Calculations on Pt incorporated on the Co sublattice in Al6 Co1 Rh2 Ru3 (Cmmm) (site fraction 1/4) with HSE06 yield an energy of substitution of -2.1 eV.

With r2SCAN+SOC, we obtain for In substituting for Cd in CuCd2GaTe4 (I-42m) (1 in 8) (remark: doubtful: it includes the strain energy of another functional's geometry) an energy of substitution of 0.9 eV.

Calculations on Cu incorporated on the As sublattice in Ag3 As1 S4 (Pmn2_1) (site fraction 1/4) with PET-OMat-S (machine-learned potential) yield an energy of substitution of 1.6 eV.

Calculations on As incorporated on the Nb sublattice in palmierite-type Ba3Nb2O8 (site fraction 1/4) with PET-OMat-S (machine-learned potential) yield an energy of substitution of 3.9 eV.

With LDA, we obtain for Cd incorporated on the Si sublattice in B20 NiSi (P2_13) (site fraction 1/16) (remark: doubtful: it includes the strain energy of another functional's geometry) an energy of substitution of 0.4 eV.

With r2SCAN, we obtain for As incorporated on the Al sublattice (6-fold site) in Al3 Cu2 (P-3m1) (site fraction 1/18) (remark: doubtful) an energy of substitution of 1.1 eV.

With r2SCAN, we obtain for Ta incorporated on the vanadium sublattice (next to 2 Ti, 3 V and 9 W) in Ti2 V5 W5 (P3m1) (site fraction 1/15) an energy of substitution of 0.1 eV.

With r2SCAN+SOC, we obtain for Ta incorporated on the Zr sublattice in cubic ZrAl3 (site fraction 1/8) (remark: doubtful) an energy of substitution of 1.4 eV.

Calculations on S incorporated on the As sublattice in chalcopyrite ZnSnAs2 (site fraction 1/16) with r2SCAN yield an energy of substitution of 0.1 eV.

Calculations on Cl incorporated on the S sublattice in S1 Ti3 (Cmcm) (site fraction 1/6) with PET-OMat-S (machine-learned potential) yield an energy of substitution of 2.2 eV.

Calculations on Hf incorporated on the Ta sublattice in C15 Laves phase TaV2 (site fraction 1/8) with revTPSS (remark: doubtful: it includes the strain energy of another functional's geometry) yield an energy of substitution of 0.5 eV.

Calculations on Mg incorporated on the In sublattice (site 3 of 3) in Ag3 Ba2 Ga1 In4 (C222) (site fraction 1/12) with HSE06 yield an energy of substitution of 0.5 eV.